crystal & symmetry & system & functional & ΔV/V [%] \\
\hline
Sr₂H₂ClBr & No. 99 & under 4 GPa pressure & PBEsol & -8.030 \\
PbSi3CGe3 & R3m & at 1.5 GPa & r²SCAN & -1.723 \\
RuPt2NiSi2 & R-3m & at 5 GPa & LDA & -2.775 \\
Ce₂YScO₆ & No. 156 & under 8 GPa pressure & PBEsol & -5.142 \\
GeSi4C5 & R3m & at 1.5 GPa & rev-vdW-DF2 & -1.087 \\
Ba₂LaTaO₆ & No. 148 & under 8 GPa pressure & PBE & -5.682 \\
PbVN2 & R-3m & at 12 GPa & PBEsol & -6.986 \\
Cu₃Mg₂CdSb₄ & No. 111 & under 8 GPa pressure & PBEsol & -10.17 \\
MnGa₂SiO₆ & No. 187 & under 9 GPa pressure & PBEsol & -5.691 \\
paraelectric LiNbO₃ & - & under 8 GPa pressure & PBEsol & -4.551 \\
BaCaHf₂O₆ & No. 123 & under 3 GPa pressure & PBE & -1.807 \\
InGa₂P₃ & No. 146 & under 1.5 GPa pressure & PBE & -2.062 \\
Zr₃Nb₂C₅ & No. 139 & under 20 GPa pressure & PBE & -6.695 \\
ScInAl2N4 & P3m1 & at 4.5 GPa & PBEsol & -2.563 \\
LaBiGa₂O₆ & No. 123 & under 3 GPa pressure & PBE & -1.660 \\
In₂Ga₆Se₅S₃ & No. 156 & under 1 GPa pressure & PBE+D3(BJ) & -2.996 \\
VNb₃N₄ & No. 166 & under 4 GPa pressure & PBE & -1.266 \\
BiCuSeO & P4/nmm & at 16 GPa & PBE & -13.84 \\
Cu₂ZnSnO₄ & No. 99 & under 3 GPa pressure & r²SCAN+D3(BJ) & -8.100 \\
MgCdS₂ & No. 166 & under 4 GPa pressure & r²SCAN & -4.349 \\
Sr₂Hg₂CTe & No. 174 & under 0.5 GPa pressure & PBE & -1.336 \\
HfRuMoN₃ & No. 107 & under 16 GPa pressure & PBEsol & -6.967 \\
MnTe & No. 194 & under 0.5 GPa pressure & PBEsol & -1.242 \\
Fe2IrNi5 & I4/mmm & at 16 GPa & PBE & -6.437 \\
LaRh3 & R-3m & at 3 GPa & PBEsol & -1.710 \\
4H-SiC & - & under 5 GPa pressure & PBE & -2.223 \\
Ca₂TiZrO₆ & No. 123 & under 8 GPa pressure & r²SCAN & -4.001 \\
PbCaTi₂O₆ & No. 123 & under 1.5 GPa pressure & PBE & -0.845 \\
Li₂NbOsS₆ & No. 148 & under 6 GPa pressure & PBEsol & -7.456 \\
PbGePAs & No. 160 & under 4 GPa pressure & PBE+D3(BJ) & -10.53 \\
CdC₆ & No. 191 & under 4.5 GPa pressure & PBE & -28.15 \\
HfWMo2N4 & P3m1 & at 5 GPa & r²SCAN & -1.427 \\